First-principles data

α-quartz SiO2, hydrogen-carbon pair (H_i–C_Si), charge -1
functional: r2SCAN
q_Bader(O) averaged over 2 atoms 4.5 Å from the defect center: -1.62 e
QTAIM charge of a single Si atom 5.9 Å away from the defect centre: 3.23 e